Computed values

When Ge2CSn3Si2 (Cm) is calculated with HSE (remark: doubtful: it includes the strain energy of another functional's geometry), the mixing energy relative to Ge3Sn3Si2 and C3Sn3Si2 in the Cm structure is 59.94 meV/atom.